crystal & symmetry & system & method & remark & result \\
\hline
unsupported 4-cation-layer ZrO2 (100) slab cleaved from the monoclinic P21/c phase & - & unpassivated & HSE06 on r2SCAN+rVV10 geometries & not checked against measurements; the k-mesh can miss a band edge & mean IE of the two faces 8.25 eV; mean of the top- and bottom-surface EAs 3.22 eV; calculated band-gap energy (counting any surface states) 5.0 eV \\
amorphous In-Ga-O with In:Ga = 2:1 & - & O atom (bonded to 3 In and 1 Ga; 3.60 Å from the defect) at interstitial H (charge -1; as H on metal; nearest metals In at 1.8 Å, In at 2.2 Å, Ga at 2.3 Å, In at 2.6 Å and Ga at 3.5 Å) & LAK on r2SCAN geometries & such values missed their lab check; a learned potential made the glass; usually not the lowest form at this charge & ¹⁷O NMR quadrupolar coupling parameter C_Q -3.62 MHz \\
C & Fd-3m & interstitial N, charge 0, spin 1/2, about C2v symmetry, nucleus: C with 4 C at 1.56 to 1.60 Å, 2.54 Å from the atom with the most spin, mean of 2 alike & HSE06 hybrid DFT & - & ¹³C Fermi contact term a 9.11 MHz; ¹³C anisotropic hyperfine parameter b (A∥ = a + 2b) 0.99 MHz; site spin magnetisation (Voronoi-cell integration) 0.008 electrons; local s-channel spin population (PAW-sphere projection) 0.001 electrons \\
titanium nitride & No. 225 & [010]-oriented step edge on the (100) face, no reconstruction, monolayer-high & r2SCAN+rVV10 on rescaled PBEsol geometries & this method missed its lab check & formation energy per unit step length extrapolated to the non-interacting step limit from terrace widths between 4.2 and 12.6 Å 239.8 meV/Å \\
α-cristobalite SiO2(101) terminated by 4.9 non-geminal single silanol groups per nm² & - & reaction O-Hf(NEt2)3* + NH3 → O-Hf(NH2)(NEt2)2* + HNEt2 (co-reactant's ligand exchange; following O-H* + Hf(NEt2)4 → O-Hf(NEt2)3* + HNEt2; the grafted Hf is bonded to one O and one OH of the surface), surface supercell of 1.63 nm² & rev-vdW-DF2//r2SCAN+rVV10 & r2SCAN+rVV10 missed its lab check on barriers; a higher saddle may lie on the way; a lower path may exist & energy barrier measured from the adsorbed state 1.11 eV; relative energy of the transition state (zero = separated reactants) 0.46 eV; barrier for the back reaction of the adsorbed products 0.51 eV \\
bare Mo(110) slab & - & Cl atom (bonded to 3 Mo of the surface; one of 2 alike) of reacted TiCl4 (split into Cl2Ti (on Mo) and 2 × Cl (on Mo)), adsorbed at an areal density of 0.89/nm² & r2SCAN ΔSCF on r2SCAN+rVV10 geometries & not checked against measurements; other products may be lower & Cl 2p3/2 BE shift (after adding the work function of the surface without adsorbates, reference: Cl attached to Ti in TiCl4 vapor) -1.91 eV; initial-state contribution to the Cl 2p3/2 core-level shift relative to Cl bonded to Ti in gas-phase TiCl4, with the work function of the adsorbate-free surface added 0.82 eV; final-state contribution to the Cl 2p3/2 core-level shift relative to Cl bonded to Ti in gas-phase TiCl4, with the work function of the adsorbate-free surface added -2.73 eV \\
Zn and Sn co-doped wurtzite AlN (25% and 25% of cation sites, respectively) & - & zero stress, one Al24Zn12Sn12N48 special quasirandom structure (SQS) & r2SCAN+rVV10 & - & mean Born effective charge of Al, ⊥ c 2.60 e; mean Z*_33 of Al (3 ∥ c) 2.71 e; mean Born effective charge of Zn, ⊥ c 1.92 e; mean Z*_33 of Zn (3 ∥ c) 2.04 e; mean Born effective charge of Sn, ⊥ c 3.27 e; mean Z*_33 of Sn (3 ∥ c) 3.53 e \\
InEt3 adsorbed on bare wurtzite ZnO(10-10) & - & undissociated, 0.75 molecules/nm² & rev-vdW-DF2//r2SCAN+rVV10 & not checked against measurements; partly dissociated, with a bond stretched by over 18%; at best metastable, as a reacted form is lower in r2SCAN+rVV10 & ΔE_ads (negative means binding) -1.90 eV \\
the reaction Co(cyclo[CCHCHCHCH])(CO)2* → Co(CO)2* + cyclo[CCHCHCHCH]* on Al/Co-terminated CoAl(110) & - & - & RPBE//rev-vdW-DF2 & this method puts whole depositions too far uphill & reaction energy E_rxn, non-interacting separate adsorbates 0.51 eV \\
Cu2O(100) with 5.6 bridging OH per nm² (a model of copper's native oxide) & - & reaction [C2H5O]* + MoCl5 → Cl* + [C2H5O]MoCl4 at a full inhibitor layer of ethanol (bound by EtOH + OH* → C2H5O* + H2O; 5.6 per nm²), 1.43 nm² cell, gas at 10 Pa & transition-state theory on HSE06-D3(BJ)//r2SCAN+rVV10 & not checked against measurements; from a constrained structure, not a true saddle; its electronic state is in doubt; with estimated vibrations & decadic logarithm of the reaction probability per incident molecule at 400 °C -2.4 \\
gas-phase silylation Ir(EtCp)(cod) + SiH4 → Ir(SiH3)(cod) + EtCpH & - & EtCpH: 1-ethylcyclopentadiene, cod: 1,5-cyclooctadiene & r2SCAN-D4//ωB97X-D3(BJ) & not checked against measurements & enthalpy change at 298 K from the separated reactants to the singlet activated complex of step 1 of 2 90.7 kJ mol⁻¹ \\
β-Si3N4 & P63/m & O on N's site next to interstitial O, in its lowest form at each charge & r2SCAN meta-GGA & its two charges lie on unlike sites or axes; not checked against measurements & (-/3-) transition level above the valence band 4.96 eV; pressure coefficient of the (-1/-3) transition level relative to the valence band maximum 12 meV/GPa; pressure derivative of the (-1/-3) level depth below the conduction-band minimum 3 meV/GPa \\